a free-standing (111) film of 5 cation layers cut from monoclinic (P21/c) HfO2, with 6 H2O taken up on each face per 49 Å² cell | one-shot HSE06 on r2SCAN+rVV10 orbitals and geometries (remark: not checked against measurements; some molecules are loosely bound and turn easily; sensitive to the arrangement of H; the k-mesh can miss a band edge) | electron affinity (from the bulk band edge, mean of both faces): 0.99 eV
t-Hf₀.₅Zr₀.₅O₂ (112) slab in vacuum (P42/nmc, 8 cation layers), indices based on a 3.6 × 3.6 × 5.2 Å unit cell, layered Hf/Zr ordering, 3 adsorbed HCl per face, 37 Å² surface cell | r2SCAN+rVV10 (remark: not checked against measurements; it may have no barrier to the lower form; sensitive to the arrangement of H; only metastable; the k-mesh can miss a band edge) | electron affinity (from the bulk band edge, mean of both faces): 4.33 eV
free-standing (111) slab of polar orthorhombic (Pca21) ZrO₂ with 10 cation layers, polar axis [001], coverage of 4 H₂O per 46 Å² on each face, with 1 H⁺ per 46 Å² shifted from the positive face to the negative face | r2SCAN+rVV10 (remark: not checked against measurements; some molecules are loosely bound and turn easily; sensitive to the arrangement of H; the k-mesh can miss a band edge) | electron affinity (from the bulk band edge, polarization's positive face): 1.96 eV | electron affinity (from the bulk band edge, polarization's negative face): 0.92 eV